Relaxed structures from a DFT study of P on Si's site next to a vacancy of O in ZrSiO4 (I41/amd)

They can include metastable forms and reference structures, such as a clean host or a free molecule. Learned potentials proposed many of the starting structures, and made any amorphous part.

A periodic cell (O119PSi29Zr30, charge +1), relaxed in HSE06:
179
Lattice="-9.9233 3.3078 -8.9489 3.3078 9.9233 8.9489 9.9233 -3.3078 -8.9489" pbc="T T T"
Zr -0.004 0 -17.886
O 0.002 1.218 -15.981
Si -0.004 0.002 -14.909
O 1.196 3.31 -14.506
O 1.212 -0.002 -13.838
Zr 3.312 0.002 -13.428
Si -0.013 3.305 -13.427
O 3.303 2.093 -13.01
O -0.004 4.52 -12.353
O -0.003 2.092 -12.35
P -3.309 3.131 -12
Zr 0.014 -0.005 -11.93
Si 3.308 3.307 -11.934
O 2.095 -0.001 -11.514
O 4.524 0.001 -11.517
O 2.089 6.615 -11.512
O -4.479 3.305 -10.931
O -2.139 3.306 -10.931
O 2.09 3.307 -10.861
O 4.52 3.309 -10.856
Zr -6.633 3.309 -10.459
Zr 0.014 3.308 -10.461
Si 3.311 0.001 -10.441
Si 3.303 6.617 -10.436
O 6.615 -1.209 -10.027
O -0.009 1.216 -10.029
O 6.615 1.224 -10.029
O -0.006 5.402 -10.029
O -3.309 1.228 -9.373
O 3.308 1.215 -9.366
O -3.308 5.392 -9.367
O 3.305 5.4 -9.363
O 3.301 7.832 -9.361
Si -0.006 0.001 -8.951
Si 6.615 0.009 -8.965
Si -0.002 6.615 -8.95
Zr -3.309 3.314 -8.947
Zr 3.309 3.308 -8.945
O -5.399 3.311 -8.563
O -1.219 3.305 -8.566
O -7.829 3.309 -8.538
O 1.212 3.301 -8.541
O 5.402 3.31 -8.522
O 1.211 0 -7.879
O 5.407 0.01 -7.878
O 7.823 0.009 -7.878
O -1.215 6.612 -7.874
O 1.212 6.61 -7.873
O 5.402 6.62 -7.876
Zr 3.294 -0.003 -7.465
Si -6.608 3.312 -7.471
Si -0.009 3.298 -7.474
Si 6.616 3.326 -7.45
Zr -3.31 6.618 -7.454
Zr 3.31 6.614 -7.455
O -3.308 2.095 -7.046
O 3.319 2.085 -7.035
O -3.306 4.52 -7.045
O 3.31 4.518 -7.037
O 3.301 8.71 -7.033
O -0.011 2.086 -6.396
O 6.615 2.109 -6.361
O -6.607 4.525 -6.394
O -0.011 4.512 -6.399
O 6.615 4.531 -6.368
O 0 8.718 -6.362
O 6.615 -2.075 -6.263
Zr 6.614 0.052 -6.03
Si -3.307 3.307 -5.968
Si 3.313 3.303 -5.964
Zr -6.616 6.616 -5.967
Zr 0 6.59 -5.983
Zr 6.618 6.626 -5.967
O 2.108 0.004 -5.556
O 4.558 -0.031 -5.528
O 8.671 -0.031 -5.528
O -4.522 6.618 -5.55
O -2.089 6.618 -5.548
O 2.089 6.613 -5.547
O 4.523 6.617 -5.548
O -4.521 3.308 -4.895
O -2.092 3.305 -4.895
O 2.094 3.304 -4.894
O 4.53 3.297 -4.888
O 8.698 3.298 -4.888
O -2.084 9.935 -4.884
O 2.084 9.934 -4.883
Si 3.318 -0.003 -4.478
Zr -0.001 3.295 -4.48
Si -3.307 6.617 -4.476
Si 3.307 6.614 -4.475
Zr 6.615 3.332 -4.445
Zr -0.001 9.825 -4.444
O -0.003 1.21 -4.056
O 0 5.389 -4.065
O -6.619 7.83 -4.058
O -0.001 7.811 -4.053
O 6.622 7.829 -4.056
O 6.614 1.09 -4.008
O 6.621 5.399 -4.046
O -3.306 1.213 -3.395
O 3.309 1.212 -3.404
O -3.309 5.403 -3.403
O 3.313 5.399 -3.402
O 9.92 5.4 -3.394
O -3.301 7.833 -3.401
O 3.3 7.83 -3.402
Zr -3.307 3.309 -2.991
Zr 3.303 3.308 -2.983
Zr 9.926 3.313 -2.982
Si 0 6.586 -2.976
Si 6.622 6.62 -2.974
Zr -3.324 9.922 -2.98
O -1.215 3.306 -2.567
O 1.215 3.303 -2.566
O 5.406 3.3 -2.569
O 7.826 3.3 -2.568
O -5.405 9.925 -2.561
O -1.204 9.945 -2.583
O 1.202 9.945 -2.583
O 1.214 0 -1.908
O -1.216 6.607 -1.908
O 1.216 6.605 -1.911
O 5.403 6.62 -1.906
O 7.834 6.617 -1.894
Si 0 3.306 -1.493
Si 6.616 3.3 -1.487
Zr -3.31 6.619 -1.492
Zr 3.312 6.613 -1.491
Zr 9.923 6.623 -1.474
Si -0.001 9.935 -1.488
O 3.314 2.089 -1.079
O 3.311 4.52 -1.077
O 9.921 4.533 -1.061
O -3.302 8.713 -1.075
O 3.3 8.711 -1.079
O -3.302 11.142 -1.078
O 0 2.094 -0.414
O 0 4.521 -0.417
O 6.62 4.518 -0.416
O -0.001 8.713 -0.426
O 6.618 8.711 -0.414
Si 3.312 3.305 -0.003
Zr 0 6.614 0.003
Zr 6.617 6.616 0.01
Si -3.306 9.929 0
O -2.093 6.618 0.426
O 2.092 6.614 0.418
O 4.524 6.617 0.419
O 8.711 6.663 0.462
O 11.134 6.664 0.462
O 2.095 3.305 1.07
O 4.524 3.308 1.073
O -2.09 9.926 1.073
O 2.088 9.922 1.073
Zr 0.012 3.304 1.485
Si 3.307 6.615 1.492
Si 9.922 6.656 1.542
Zr -0.001 9.922 1.498
O -0.013 5.393 1.915
O 6.622 5.404 1.915
O -0.005 7.826 1.909
O 6.612 7.835 1.917
O 3.306 5.4 2.566
O 3.309 7.83 2.568
O -3.297 12.021 2.555
Si -0.008 6.612 2.985
Si 6.619 6.619 2.989
Zr 3.305 9.919 2.984
O -1.214 9.923 3.403
O 1.214 9.921 3.403
O 1.208 6.616 4.059
O 5.405 6.614 4.064
Zr 3.303 6.614 4.474
Si 0 9.922 4.48
O 3.305 8.706 4.896
O 6.616 8.708 5.548
Si 3.301 9.92 5.971
O 2.091 9.922 7.054

A periodic cell (O119PSi29Zr30, net moment 1 μB), relaxed in HSE06:
179
Lattice="-9.9233 3.3078 -8.9489 3.3078 9.9233 8.9489 9.9233 -3.3078 -8.9489" pbc="T T T"
O 0.011 1.212 -15.996
Si 0.004 0.002 -14.919
O 1.22 3.306 -14.49
O 1.214 0.003 -13.84
Zr 3.307 -0.002 -13.421
Si -0.005 3.308 -13.427
O 3.31 2.092 -13.002
O 0.001 4.523 -12.352
O -0.02 2.099 -12.343
Zr -0.002 0.002 -11.934
P -3.307 3.084 -11.918
Si 3.308 3.308 -11.929
O 2.089 0.002 -11.518
O 4.519 -0.004 -11.515
O 2.094 6.613 -11.513
O 2.09 3.31 -10.858
O 4.522 3.308 -10.852
O -4.487 3.379 -10.845
O -2.127 3.38 -10.844
Si 3.303 -0.001 -10.442
Zr -6.611 3.312 -10.445
Zr -0.002 3.311 -10.445
Si 3.309 6.614 -10.438
O 6.615 -1.22 -10.046
O -0.005 1.219 -10.023
O 6.614 1.213 -10.034
O 0.005 5.401 -10.022
O -3.307 1.235 -9.37
O 3.3 1.215 -9.37
O 3.311 5.398 -9.364
O 3.305 7.83 -9.365
O -3.308 5.414 -9.333
Si -0.002 0.002 -8.95
Si 6.614 -0.009 -8.969
Zr -3.307 3.328 -8.929
Zr 3.309 3.304 -8.944
Si 0.001 6.614 -8.946
O -7.828 3.305 -8.534
O -5.4 3.311 -8.532
O -1.212 3.308 -8.533
O 1.217 3.306 -8.531
O 5.403 3.298 -8.515
O 1.212 0 -7.876
O 5.382 -0.025 -7.921
O 7.846 -0.024 -7.921
O -1.213 6.611 -7.872
O 1.217 6.609 -7.874
O 5.401 6.62 -7.876
Zr 3.308 -0.005 -7.46
Si -6.616 3.309 -7.457
Si 0.003 3.303 -7.458
Zr -3.309 6.622 -7.451
Zr 3.31 6.614 -7.456
Si 6.616 3.317 -7.435
O -3.307 2.093 -7.033
O 3.312 2.089 -7.036
O -3.308 4.524 -7.026
O 3.315 4.52 -7.034
O 3.308 8.706 -7.038
O 0 2.089 -6.384
O -6.615 4.523 -6.383
O 0.001 4.516 -6.382
O 6.615 4.541 -6.375
O 0 8.689 -6.388
O 6.615 -2.128 -6.328
O 6.616 2.134 -6.319
Zr 6.614 0.007 -6.022
Si -3.307 3.305 -5.958
Si 3.314 3.303 -5.961
Zr -6.618 6.616 -5.963
Zr 0 6.602 -5.965
Zr 6.617 6.615 -5.964
O 4.516 -0.021 -5.558
O 8.714 -0.021 -5.559
O 2.087 -0.003 -5.542
O -4.523 6.62 -5.545
O -2.093 6.618 -5.545
O 2.092 6.612 -5.547
O 4.523 6.615 -5.546
O -4.524 3.305 -4.888
O -2.091 3.306 -4.888
O 2.096 3.307 -4.891
O 4.527 3.298 -4.881
O 8.705 3.303 -4.884
O -2.095 9.933 -4.899
O 2.092 9.934 -4.899
Si 3.312 -0.001 -4.478
Zr 0.002 3.304 -4.471
Si -3.308 6.618 -4.471
Si 3.307 6.614 -4.474
Zr -0.001 9.902 -4.51
Zr 6.616 3.287 -4.448
O -0.002 1.214 -4.054
O -0.003 5.399 -4.054
O -6.612 7.831 -4.053
O -0.003 7.829 -4.057
O 6.615 7.818 -4.057
O 6.616 1.014 -3.971
O 6.617 5.379 -4.048
O -3.306 1.21 -3.406
O 3.306 1.215 -3.402
O -3.309 5.403 -3.399
O 3.309 5.4 -3.399
O 9.922 5.397 -3.4
O -3.305 7.834 -3.398
O 3.303 7.832 -3.403
Zr -3.308 3.306 -2.986
Zr 3.305 3.305 -2.98
Zr 9.927 3.305 -2.981
Si -0.003 6.615 -2.98
Si 6.615 6.603 -2.982
Zr -3.308 9.925 -2.982
O -1.213 3.309 -2.564
O 1.216 3.311 -2.568
O 5.405 3.284 -2.562
O 7.828 3.283 -2.563
O -5.399 9.926 -2.562
O -1.215 9.957 -2.585
O 1.213 9.957 -2.586
O 1.219 -0.003 -1.911
O -1.217 6.618 -1.905
O 1.214 6.618 -1.91
O 5.398 6.61 -1.912
O 7.831 6.61 -1.908
Si 0.003 3.311 -1.491
Si 6.616 3.296 -1.483
Zr -3.31 6.613 -1.484
Zr 3.306 6.616 -1.492
Zr 9.923 6.615 -1.493
Si -0.001 9.954 -1.507
O 3.303 2.095 -1.072
O 3.309 4.523 -1.074
O 9.921 4.522 -1.07
O -3.303 8.71 -1.071
O 3.302 8.712 -1.078
O -3.302 11.142 -1.075
O 0.014 2.092 -0.424
O 0.007 4.529 -0.42
O 6.617 4.525 -0.424
O -0.002 8.727 -0.437
O 6.599 8.703 -0.426
Zr 0.002 0.001 0
Si 3.306 3.31 0.003
Zr -0.003 6.623 -0.001
Zr 6.613 6.616 -0.002
Si -3.306 9.927 0
O -2.096 6.608 0.432
O 2.089 6.619 0.418
O 4.518 6.614 0.416
O 8.708 6.625 0.427
O 11.137 6.624 0.426
O 2.092 3.311 1.077
O 4.521 3.31 1.076
O -2.091 9.93 1.073
O 2.09 9.924 1.071
Zr -0.003 3.307 1.489
Si 3.305 6.615 1.491
Si 9.923 6.612 1.5
Zr 0 9.927 1.485
O -0.004 5.401 1.911
O 6.613 5.402 1.91
O -0.007 7.832 1.906
O 6.603 7.829 1.903
O 3.306 5.402 2.567
O 3.307 7.83 2.565
O -3.308 12.018 2.567
Si -0.005 6.617 2.983
Si 6.61 6.62 2.981
Zr 3.308 9.921 2.983
O -1.215 9.919 3.4
O 1.215 9.917 3.398
O 1.212 6.619 4.056
O 5.399 6.62 4.059
Zr 3.306 6.615 4.475
Si 0.001 9.918 4.472
O 3.306 8.706 4.894
O 6.635 8.714 5.554
Si 3.309 9.921 5.967
O 2.094 9.92 7.043

A periodic cell (O119PSi29Zr30, charge +1), relaxed in DD-r2SCAN (25.7% exact exchange):
179
Lattice="-9.8774 3.2925 -8.9279 3.2925 9.8774 8.9279 9.8774 -3.2925 -8.9279" pbc="T T T"
Zr -0.004 0.001 -17.844
O 0.002 1.214 -15.939
Si -0.005 0.003 -14.874
O 1.193 3.296 -14.467
O 1.208 -0.002 -13.811
Zr 3.297 0.002 -13.397
Si -0.012 3.29 -13.396
O 3.288 2.083 -12.975
O -0.001 2.082 -12.326
O -0.005 4.501 -12.33
P -3.294 3.116 -11.974
Zr 0.014 -0.004 -11.902
Si 3.292 3.292 -11.906
O 2.084 -0.001 -11.482
O 4.504 0.002 -11.485
O 2.078 6.585 -11.48
O -4.459 3.287 -10.914
O -2.129 3.287 -10.915
O 2.079 3.292 -10.841
O 4.5 3.294 -10.837
Si 3.296 0.001 -10.417
Zr -6.602 3.294 -10.435
Zr 0.013 3.294 -10.437
Si 3.287 6.587 -10.411
O 6.585 -1.204 -9.998
O -0.009 1.212 -10
O 6.585 1.22 -10
O -0.007 5.376 -10
O -3.293 1.223 -9.356
O -3.293 5.365 -9.351
O 3.293 1.211 -9.35
O 3.289 5.375 -9.347
O 3.286 7.798 -9.345
Si -0.007 0.002 -8.931
Si 6.584 0.009 -8.944
Zr -3.294 3.298 -8.925
Zr 3.293 3.293 -8.925
Si -0.002 6.585 -8.929
O -7.794 3.294 -8.514
O -5.373 3.296 -8.539
O -1.214 3.291 -8.541
O 1.207 3.287 -8.516
O 5.375 3.295 -8.498
O 1.206 0.001 -7.867
O 5.381 0.01 -7.865
O 7.788 0.009 -7.865
O -1.211 6.583 -7.861
O 1.207 6.581 -7.86
O 5.376 6.59 -7.864
Si -6.578 3.297 -7.454
Si -0.009 3.284 -7.457
Zr 3.279 -0.003 -7.448
Si 6.585 3.311 -7.433
Zr -3.295 6.588 -7.437
Zr 3.294 6.584 -7.438
O -3.293 2.085 -7.025
O 3.304 2.074 -7.014
O -3.291 4.501 -7.024
O 3.294 4.499 -7.016
O 3.285 8.669 -7.011
O -0.011 2.077 -6.386
O 6.585 2.099 -6.352
O -6.576 4.505 -6.385
O -0.012 4.494 -6.389
O 6.584 4.511 -6.359
O -0.001 8.679 -6.351
O 6.584 -2.064 -6.257
Zr 6.584 0.052 -6.015
Si -3.292 3.292 -5.954
Si 3.297 3.288 -5.95
Zr -6.586 6.586 -5.953
Zr -0.001 6.563 -5.968
Zr 6.587 6.596 -5.953
O 2.096 0.004 -5.538
O 4.536 -0.03 -5.51
O 8.631 -0.03 -5.51
O -4.502 6.588 -5.532
O -2.079 6.588 -5.53
O 2.078 6.584 -5.529
O 4.503 6.587 -5.53
O -4.502 3.293 -4.889
O -2.082 3.291 -4.889
O 2.083 3.289 -4.888
O 4.51 3.281 -4.882
O 8.657 3.283 -4.882
O -2.073 9.892 -4.877
O 2.073 9.89 -4.877
Si 3.301 -0.002 -4.468
Zr -0.001 3.282 -4.47
Si -3.292 6.587 -4.465
Si 3.291 6.584 -4.465
Zr 6.584 3.314 -4.436
Zr -0.001 9.789 -4.433
O 0 5.366 -4.051
O 6.583 1.086 -3.995
O -0.003 1.206 -4.042
O 6.59 5.372 -4.031
O -6.588 7.796 -4.043
O -0.001 7.78 -4.038
O 6.591 7.794 -4.042
O -3.291 1.209 -3.392
O 3.294 1.208 -3.402
O -3.294 5.378 -3.4
O 3.297 5.373 -3.4
O 9.873 5.374 -3.391
O -3.286 7.799 -3.399
O 3.285 7.796 -3.399
Zr -3.292 3.294 -2.985
Zr 3.287 3.294 -2.977
Zr 9.88 3.298 -2.976
Si 0 6.559 -2.97
Si 6.591 6.589 -2.968
Zr -3.309 9.876 -2.973
O -1.21 3.292 -2.556
O 1.21 3.289 -2.555
O 5.379 3.284 -2.558
O 7.791 3.284 -2.558
O -1.201 9.899 -2.57
O 1.198 9.899 -2.571
O -5.379 9.88 -2.55
O 1.209 0.001 -1.91
O -1.212 6.578 -1.909
O 1.211 6.576 -1.912
O 5.377 6.589 -1.907
O 7.799 6.586 -1.895
Si -0.001 3.291 -1.49
Si 6.585 3.284 -1.484
Zr -3.295 6.589 -1.489
Zr 3.296 6.583 -1.487
Zr 9.877 6.593 -1.471
Si -0.001 9.888 -1.484
O 3.299 2.079 -1.072
O 3.296 4.5 -1.07
O 9.875 4.513 -1.054
O -3.287 8.673 -1.068
O 3.284 8.67 -1.071
O -3.286 11.092 -1.071
O -0.001 2.083 -0.419
O 0 4.502 -0.422
O 6.589 4.498 -0.421
O -0.001 8.672 -0.43
O 6.587 8.67 -0.418
Si 3.296 3.29 -0.004
Zr 0 6.584 0.003
Zr 6.586 6.586 0.009
Si -3.291 9.883 0
O -2.083 6.588 0.43
O 2.081 6.584 0.422
O 4.504 6.586 0.423
O 8.669 6.632 0.465
O 11.084 6.633 0.465
O 2.084 3.291 1.062
O 4.505 3.292 1.064
O -2.08 9.881 1.065
O 2.077 9.877 1.065
Zr 0.011 3.289 1.481
Si 3.292 6.585 1.488
Si 9.876 6.625 1.537
Zr -0.001 9.876 1.494
O -0.013 5.367 1.915
O 6.592 5.378 1.916
O -0.005 7.791 1.91
O 6.581 7.801 1.917
O -3.282 11.965 2.543
O 3.29 5.374 2.555
O 3.293 7.795 2.556
Si -0.008 6.582 2.978
Si 6.588 6.589 2.982
Zr 3.29 9.874 2.977
O -1.21 9.877 3.4
O 1.209 9.876 3.4
O 1.203 6.586 4.044
O 5.378 6.584 4.049
Zr 3.288 6.584 4.463
Si 0 9.877 4.469
O 3.29 8.666 4.889
O 6.583 8.667 5.53
Si 3.285 9.875 5.956
O 2.08 9.876 7.032

A periodic cell (O119PSi29Zr30, net moment 1 μB), relaxed in DD-r2SCAN (25.7% exact exchange):
179
Lattice="-9.8774 3.2925 -8.9279 3.2925 9.8774 8.9279 9.8774 -3.2925 -8.9279" pbc="T T T"
O 0.01 1.209 -15.953
Si 0.002 0.003 -14.883
O 1.218 3.291 -14.451
O 1.209 0.004 -13.813
Zr 3.292 -0.002 -13.391
Si -0.003 3.294 -13.397
O 3.296 2.081 -12.967
O -0.018 2.089 -12.321
O 0.002 4.504 -12.328
Zr 0 0.002 -11.906
P -3.292 3.073 -11.895
Si 3.293 3.293 -11.902
O 2.079 0.003 -11.487
O 4.499 -0.003 -11.483
O 2.082 6.583 -11.481
O 2.079 3.294 -10.839
O 4.502 3.294 -10.832
O -4.467 3.357 -10.83
O -2.117 3.357 -10.83
Si 3.288 -0.001 -10.418
Zr -6.583 3.298 -10.422
Zr -0.001 3.297 -10.423
Si 3.293 6.585 -10.413
O 6.584 -1.216 -10.019
O -0.005 1.215 -9.995
O 6.584 1.209 -10.005
O 0.004 5.374 -9.994
O -3.292 1.23 -9.354
O 3.284 1.211 -9.354
O -3.293 5.386 -9.319
O 3.295 5.373 -9.348
O 3.29 7.796 -9.348
Si -0.002 0.003 -8.93
Si 6.584 -0.01 -8.949
Zr -3.292 3.312 -8.91
Zr 3.294 3.29 -8.924
Si 0.001 6.583 -8.926
O -7.793 3.29 -8.51
O -5.375 3.296 -8.509
O -1.208 3.294 -8.51
O 1.212 3.292 -8.507
O 5.377 3.284 -8.491
O 1.208 0.001 -7.863
O 5.355 -0.027 -7.912
O 7.813 -0.026 -7.912
O -1.209 6.581 -7.86
O 1.212 6.579 -7.862
O 5.374 6.592 -7.864
Zr 3.294 -0.004 -7.443
Si -6.585 3.294 -7.441
Si 0.002 3.289 -7.442
Si 6.585 3.304 -7.418
Zr -3.293 6.591 -7.434
Zr 3.294 6.584 -7.438
O -3.291 2.083 -7.012
O 3.295 2.08 -7.015
O -3.292 4.505 -7.006
O 3.299 4.501 -7.013
O 3.291 8.666 -7.015
O -0.002 2.08 -6.375
O -6.584 4.504 -6.374
O 0 4.498 -6.374
O 6.584 4.526 -6.368
O 0 8.647 -6.376
O 6.584 -2.124 -6.318
O 6.586 2.13 -6.307
Zr -0.001 -0.001 -5.953
Zr 6.584 0.008 -6.008
Zr -6.586 6.586 -5.95
Zr 0 6.574 -5.952
Si -3.292 3.291 -5.945
Si 3.298 3.289 -5.948
Zr 6.586 6.585 -5.95
O 2.073 -0.002 -5.524
O 4.492 -0.017 -5.542
O 8.677 -0.017 -5.542
O -4.503 6.59 -5.527
O -2.082 6.588 -5.527
O 2.081 6.583 -5.529
O 4.503 6.586 -5.528
O -4.504 3.291 -4.883
O -2.081 3.293 -4.882
O 2.084 3.293 -4.886
O 4.506 3.284 -4.875
O 8.665 3.288 -4.878
O -2.083 9.89 -4.89
O 2.081 9.89 -4.891
Si 3.294 0.001 -4.469
Zr 0.001 3.291 -4.462
Si -3.293 6.588 -4.461
Si 3.292 6.585 -4.464
Zr -0.001 9.87 -4.493
Zr 6.586 3.268 -4.437
O 6.585 1.019 -3.953
O -0.003 1.211 -4.04
O -0.003 5.38 -4.04
O 6.586 5.353 -4.034
O -6.581 7.797 -4.038
O -0.002 7.804 -4.043
O 6.584 7.784 -4.042
O -3.291 1.207 -3.404
O 3.289 1.211 -3.4
O -3.294 5.378 -3.397
O 3.294 5.375 -3.397
O 9.876 5.371 -3.397
O -3.29 7.8 -3.395
O 3.288 7.798 -3.4
Si 0 0 -2.975
Zr -3.293 3.291 -2.979
Zr 3.29 3.292 -2.974
Zr 9.88 3.291 -2.974
Si -0.003 6.592 -2.975
Si 6.585 6.572 -2.976
Zr -3.295 9.879 -2.975
O -1.208 3.296 -2.554
O 1.211 3.298 -2.558
O 5.378 3.269 -2.551
O 7.793 3.268 -2.551
O -5.374 9.881 -2.551
O -1.21 9.909 -2.574
O 1.207 9.909 -2.574
O 1.214 -0.002 -1.913
O -1.213 6.592 -1.907
O 1.209 6.592 -1.912
O 5.372 6.579 -1.913
O 7.795 6.58 -1.909
Si 0.003 3.297 -1.488
Si 6.586 3.28 -1.48
Zr -3.294 6.583 -1.48
Zr 3.291 6.586 -1.488
Zr 9.877 6.585 -1.49
Si -0.001 9.906 -1.502
O 3.288 2.084 -1.065
O 3.293 4.504 -1.067
O 9.875 4.502 -1.063
O -3.288 8.67 -1.063
O 3.287 8.672 -1.07
O -3.286 11.092 -1.068
O 0.016 2.082 -0.43
O 0.007 4.51 -0.426
O 6.586 4.505 -0.428
O -0.003 8.685 -0.44
O 6.567 8.662 -0.431
Zr 0.001 0.003 0
Si 3.291 3.295 0.002
Zr -0.003 6.593 -0.001
Zr 6.583 6.586 -0.002
Si -3.291 9.883 0
O -2.085 6.579 0.436
O 2.078 6.589 0.422
O 4.499 6.583 0.419
O 8.666 6.592 0.43
O 11.087 6.592 0.43
O 2.082 3.296 1.068
O 4.502 3.296 1.067
O -2.08 9.886 1.064
O 2.079 9.879 1.062
Zr -0.003 3.293 1.485
Si 3.29 6.586 1.487
Si 9.877 6.578 1.497
Zr -0.001 9.882 1.483
O -0.004 5.376 1.911
O 6.584 5.377 1.911
O -0.007 7.798 1.907
O 6.573 7.794 1.903
O 3.291 5.376 2.555
O 3.291 7.796 2.553
O -3.292 11.963 2.555
Si -0.006 6.587 2.976
Si 6.58 6.59 2.974
O -1.211 9.874 3.397
O 1.21 9.872 3.395
O 1.207 6.589 4.041
O 5.374 6.59 4.045
Zr 3.29 6.586 4.464
Si 0 9.873 4.461
O 3.289 8.666 4.888
O 6.602 8.673 5.535
O 2.083 9.876 7.021

A periodic cell (O119PSi29Zr30, charge +1), relaxed in r2SCAN:
179
Lattice="-9.9343 3.3114 -8.9818 3.3114 9.9343 8.9818 9.9343 -3.3114 -8.9818" pbc="T T T"
Zr -0.004 0.001 -17.952
O 0.003 1.222 -16.036
Si -0.004 0.003 -14.964
O 1.201 3.315 -14.555
O 1.216 -0.002 -13.894
Zr 3.316 0.002 -13.478
Si -0.011 3.309 -13.477
O 3.307 2.094 -13.053
O 0 2.093 -12.4
O -0.004 4.528 -12.404
Zr 0.015 -0.004 -11.974
P -3.313 3.133 -12.048
Si 3.312 3.311 -11.978
O 2.096 -0.001 -11.552
O 4.531 0.002 -11.555
O 2.089 6.623 -11.549
O -4.487 3.308 -10.977
O -2.139 3.308 -10.977
O 2.09 3.311 -10.905
O 4.527 3.313 -10.902
Si 3.315 0.001 -10.48
Zr -6.64 3.313 -10.499
Zr 0.013 3.312 -10.5
Si 3.306 6.625 -10.474
O 6.622 -1.212 -10.059
O -0.009 1.22 -10.061
O 6.623 1.227 -10.061
O -0.007 5.406 -10.061
O -3.312 1.231 -9.411
O 3.312 1.219 -9.406
O -3.312 5.395 -9.407
O 3.308 5.405 -9.403
O 3.305 7.843 -9.4
Si -0.007 0.002 -8.985
Si 6.622 0.009 -8.998
Zr -3.313 3.317 -8.979
Zr 3.313 3.312 -8.979
Si -0.002 6.623 -8.983
O -7.84 3.313 -8.566
O -5.403 3.315 -8.59
O -1.222 3.31 -8.592
O 1.215 3.306 -8.568
O 5.406 3.314 -8.55
O 1.214 0 -7.914
O 5.41 0.009 -7.912
O 7.834 0.009 -7.912
O -1.219 6.62 -7.908
O 1.215 6.619 -7.907
O 5.406 6.628 -7.911
Zr 3.298 -0.003 -7.492
Si -6.616 3.316 -7.499
Si -0.009 3.303 -7.502
Si 6.623 3.33 -7.478
Zr -3.314 6.626 -7.482
Zr 3.313 6.622 -7.483
O -3.312 2.096 -7.067
O 3.323 2.086 -7.057
O -3.31 4.528 -7.066
O 3.313 4.526 -7.059
O 3.303 8.718 -7.054
O -0.011 2.088 -6.424
O 6.623 2.109 -6.391
O -6.614 4.532 -6.422
O -0.011 4.521 -6.427
O 6.622 4.538 -6.397
O -0.001 8.727 -6.39
O 6.622 -2.075 -6.295
Zr 6.622 0.05 -6.05
Si -3.311 3.311 -5.99
Si 3.316 3.307 -5.986
Zr -6.624 6.624 -5.989
Zr -0.001 6.6 -6.005
Zr 6.625 6.634 -5.989
O 2.107 0.005 -5.572
O -4.529 6.626 -5.566
O -2.09 6.625 -5.564
O 2.089 6.621 -5.563
O 4.53 6.625 -5.564
O 4.562 -0.031 -5.544
O 8.68 -0.031 -5.544
O -4.529 3.312 -4.918
O -2.093 3.31 -4.918
O 2.094 3.308 -4.917
O 4.537 3.3 -4.911
O 8.706 3.302 -4.911
O -2.085 9.949 -4.906
O 2.084 9.948 -4.906
Si 3.32 -0.002 -4.495
Zr -0.001 3.301 -4.497
Zr 6.622 3.334 -4.463
Si -3.31 6.625 -4.492
Si 3.31 6.622 -4.492
Zr -0.001 9.845 -4.46
O -0.003 1.214 -4.067
O 0 5.396 -4.076
O 6.628 5.402 -4.057
O -6.626 7.841 -4.068
O -0.001 7.825 -4.064
O 6.629 7.84 -4.067
O 6.621 1.097 -4.02
O -3.31 1.217 -3.412
O 3.312 1.216 -3.422
O -3.313 5.408 -3.42
O 3.316 5.403 -3.42
O 9.93 5.404 -3.411
O -3.305 7.845 -3.419
O 3.303 7.842 -3.42
Zr -3.31 3.313 -3.002
Zr 3.306 3.313 -2.995
Zr 9.937 3.317 -2.994
Si 0 6.596 -2.988
Si 6.628 6.628 -2.986
Zr -3.328 9.933 -2.991
O -1.218 3.311 -2.572
O 1.218 3.308 -2.571
O 5.409 3.303 -2.574
O 7.837 3.303 -2.574
O -5.409 9.936 -2.566
O -1.208 9.958 -2.587
O 1.206 9.957 -2.587
O 1.216 0.001 -1.92
O -1.219 6.616 -1.921
O 1.219 6.614 -1.923
O 5.407 6.627 -1.918
O 7.844 6.624 -1.907
Si -0.001 3.31 -1.499
Si 6.623 3.303 -1.493
Zr -3.314 6.627 -1.498
Zr 3.315 6.621 -1.497
Zr 9.934 6.631 -1.48
Si -0.001 9.946 -1.494
O 3.318 2.09 -1.079
O 3.315 4.527 -1.077
O 9.931 4.54 -1.061
O -3.306 8.722 -1.075
O 3.303 8.719 -1.078
O -3.306 11.157 -1.078
O -0.001 2.094 -0.421
O 0 4.529 -0.424
O 6.627 4.525 -0.423
O -0.001 8.72 -0.433
O 6.625 8.719 -0.42
Si 3.315 3.309 -0.004
Zr 0 6.622 0.003
Zr 6.624 6.623 0.009
Si -3.309 9.94 -0.001
O -2.094 6.625 0.432
O 2.092 6.622 0.424
O 4.531 6.624 0.425
O 8.718 6.67 0.467
O 11.148 6.671 0.467
O 2.095 3.309 1.069
O 4.532 3.312 1.071
O -2.091 9.937 1.072
O 2.088 9.933 1.072
Zr 0.011 3.308 1.49
Si 3.311 6.623 1.497
Si 9.933 6.662 1.546
Zr -0.001 9.933 1.503
O -0.013 5.397 1.926
O 6.63 5.408 1.927
O -0.005 7.837 1.921
O 6.618 7.846 1.928
O 3.309 5.404 2.571
O 3.312 7.841 2.572
O -3.301 12.033 2.559
Si -0.008 6.62 2.996
Si 6.626 6.627 3
Zr 3.309 9.931 2.995
O -1.218 9.934 3.42
O 1.217 9.932 3.42
O 1.211 6.624 4.068
O 5.408 6.622 4.073
Zr 3.307 6.622 4.49
Si 0 9.934 4.496
O 3.309 8.715 4.918
O 6.62 8.716 5.564
Si 3.304 9.932 5.992
O 2.091 9.933 7.075
